{"formula": "Al4 Ir3 Ti1", "sg": "P2/m", "xc": "DFT-LDA", "N(E) within ~0.2 eV of EF [states/eV per atom]": 0.459}
{"formula": "YbNi2As2", "sg": "I4/mmm", "xc": "DFT (PBEsol)", "remark": "doubtful: the average over energy may be far from the value at the Fermi level itself, and can even change the other way", "N(E) within ~0.2 eV of EF [states/eV per atom]": 0.955}
{"formula": "AuAg2In2", "sg": "I4mm", "xc": "r2SCAN meta-GGA", "remark": "doubtful: the k-mesh, or the interpolation on it, may be too coarse", "N(E) within ~0.2 eV of EF [states/eV per atom]": 0.254}
{"formula": "Ir1 O6 Sr2 Zr1", "sg": "C2/m", "xc": "DFT (PBEsol)", "N(E) within ~0.2 eV of EF [states/eV per atom]": 0.499, "spin polarisation of the electronic states near the Fermi level [%]": -23.42, "maximum atom-resolved spin moment [μB]": 0.318}
{"formula": "Mo2Rh3", "sg": "I4/mmm", "case": "on the lattice of Hf2Rh3", "xc": "r2SCAN meta-GGA", "N(E) within ~0.2 eV of EF [states/eV per atom]": 1.419}
{"formula": "Ag4 Co2 Nb1 Ta1", "sg": "P-4m2", "xc": "OFR2", "N(E) within ~0.2 eV of EF [states/eV per atom]": 0.996}
{"formula": "Ag2 Cu1 In2 Pd1", "sg": "P3m1", "case": "in the NiAg2CuIn2 lattice", "xc": "optB86b-vdW", "N(E) within ~0.2 eV of EF [states/eV per atom]": 0.252}
{"formula": "Co1 Ni2 Ta1", "sg": "Amm2", "case": "biaxially strained by +3% in the (001) plane", "xc": "SCAN", "N(E) within ~0.2 eV of EF [states/eV per atom]": 0.458}